Calculated properties

r²SCAN+rVV10 predicts that the Fe1 Mn2 (001) surface in C2/c, no. 15 (5.9 Å thick layer) (remark: doubtful: it includes the strain energy of another functional's geometry) has a surface energy of 3.51 J/m².
HSE06 hybrid DFT gives the Ag2 Mg1 Zn1 (110) surface in Fm-3m, no. 225 (9.0 Å thick layer) (remark: doubtful: it includes the strain energy of another functional's geometry) a surface energy of 0.89 J/m².
HSE06 hybrid DFT gives the Ge1 Pt4 Y1 (001) surface in Pmma, no. 51 (13.7 Å thick layer) (remark: doubtful: it includes the strain energy of another functional's geometry) a surface energy of 0.96 J/m².
r2SCAN meta-GGA gives the Hg1 S3 Se2 Zn4 (010) surface in Imm2, no. 44 (7.9 Å thick layer) a surface energy of 0.41 J/m².
PET-OMat-S (machine-learned potential) gives the Al1 Pd3 Sc2 (10-10) surface in P-3m1, no. 164 (3.9 Å thick layer) a surface energy of 1.34 J/m².
rev-vdW-DF2 gives the Cu2 Ir1 Mg3 (10-10) surface in P-3m1, no. 164 (3.8 Å thick layer) (remark: doubtful: it includes the strain energy of another functional's geometry) a surface energy of 1.21 J/m².
r²SCAN+SOC gives the Ge2 Pt2 Zn1 (10-10) surface in P-3m1, no. 164 (11.2 Å thick layer) a surface energy of 1.14 J/m².
r2SCAN meta-GGA predicts that the (11-20) surface of MnFe3Co3 in R3m (4.9 Å film) (remark: doubtful) has a surface energy of 2.23 J/m².
GGA-PBEsol predicts that the Ge3 Pd2 (001) surface in Pnma, no. 62 (12.6 Å thick layer) has a surface energy of 1.26 J/m².
WC predicts that the (110) surface of MgInBi in F-43m (7.4 Å film) (remark: doubtful: it includes the strain energy of another functional's geometry) has a surface energy of 0.56 J/m².
r2SCAN meta-GGA gives the Al3 Ba1 Zn1 (100) surface in I-4m2, no. 119 (11.2 Å thick layer) a surface energy of 0.86 J/m².
BLYP predicts that the Au1 Si2 Y2 (100) surface in P4/mbm, no. 127 (6.8 Å thick layer) (remark: doubtful: it includes the strain energy of another functional's geometry) has a surface energy of 0.81 J/m².
GGA-PBEsol gives the (0001) surface of Rh2Pt in P-3m1 (13.2 Å film) a surface energy of 2.65 J/m².
PET-OMAD-S (machine-learned potential) gives the Al1 Rh4 (110) surface in I4/m, no. 87 (16.9 Å thick layer) a surface energy of 2.65 J/m².
r²SCAN+SOC gives the Hf1 Nb1 Sn1 Ti1 (110) surface in P4mm, no. 99 (4.9 Å thick layer) (remark: doubtful: it includes the strain energy of another functional's geometry) a surface energy of 1.60 J/m².
r2SCAN meta-GGA gives the (100) surface of YPt2Cu in I4/mmm (6.1 Å film) a surface energy of 1.60 J/m².
GGA-PBEsol gives the N5 Nb3 Ti2 (010) surface in C2/m, no. 12 (4.3 Å thick layer) a surface energy of 1.42 J/m².
HSE06 hybrid DFT gives the Mo1 Ru7 (11-20) surface in P-6m2, no. 187 (6.8 Å thick layer) (remark: doubtful: it includes the strain energy of another functional's geometry) a surface energy of 3.53 J/m².
HSE06 hybrid DFT gives the Ni1 Si1 Zr1 (100) surface in Imm2, no. 44 (5.9 Å thick layer) (remark: doubtful: it includes the strain energy of another functional's geometry) a surface energy of 2.35 J/m².
MACE-MPA-0 (machine-learned potential) predicts that the (100) surface of rutile GeO2 in P42/mnm (11.1 Å film) has a surface energy of 0.90 J/m².
DFT-LDA predicts that the Al1 Zn3 (11-20) surface in R-3m, no. 166 (7.0 Å thick layer) (remark: doubtful: it includes the strain energy of another functional's geometry) has a surface energy of 1.42 J/m².
HSE03 gives the Cu1 Hf6 Zn5 (001) surface in Immm, no. 71 (20.7 Å thick layer) (remark: doubtful: it includes the strain energy of another functional's geometry) a surface energy of 1.86 J/m².
MS1 predicts that the I1 O3 Rb1 (100) surface in Pmn2_1, no. 31 (12.6 Å thick layer) (remark: doubtful: it includes the strain energy of another functional's geometry) has a surface energy of 0.18 J/m².
r2SCAN meta-GGA predicts that the B19 WIr (001) surface in Pmma, no. 51 (14.4 Å thick layer) has a surface energy of 2.65 J/m².
r²SCAN+D3(BJ)-ATM gives the Mg3 Y2 (110) surface in P4/mmm, no. 123 (5.3 Å thick layer) (remark: doubtful: it includes the strain energy of another functional's geometry) a surface energy of 1.03 J/m².
HSE06 hybrid DFT predicts that the (100) surface of FePd3 in I4/mmm (7.7 Å film) (remark: doubtful: it includes the strain energy of another functional's geometry) has a surface energy of 1.57 J/m².
r2SCAN meta-GGA predicts that the Ag2 Ga1 Sc4 Zn1 (11-20) surface in R-3m, no. 166 (11.8 Å thick layer) has a surface energy of 1.32 J/m².
GGA-PBEsol predicts that the (10-10) surface of Sr2NiCu in P63/mmc (3.6 Å film) has a surface energy of 0.87 J/m².
PET-OMAD-S (machine-learned potential) gives the Ga1 Nb1 Zn1 (100) surface in P4/nmm, no. 129 (3.7 Å thick layer) a surface energy of 1.84 J/m².
r²SCAN+rVV10 gives the (110) surface of Fe4CoAl in P4/mmm (7.9 Å film) (remark: doubtful: it includes the strain energy of another functional's geometry) a surface energy of 2.50 J/m².
MS-PBEl gives the Cl4 Cs2 O2 Ru1 (101) surface in I4/mmm, no. 139 (11.6 Å thick layer) (remark: doubtful: it includes the strain energy of another functional's geometry) a surface energy of 0.05 J/m².
HSE06 hybrid DFT gives the (311) surface of Mg2Si in Fm-3m (11.4 Å film) (remark: doubtful: it includes the strain energy of another functional's geometry) a surface energy of 1.24 J/m².